| Formula | Space group | Theory | Remark | K₂Sb₂SSe₃–K₂Sb₂STe₃ mixing energy (P1 endmembers as reference) [meV per atom] |
|---|---|---|---|---|
| ordered KSbS₀.₅TeSe₀.₅ | P1, triclinic | mBEEF | doubtful: it includes the strain energy of another functional's geometry | 15.10 |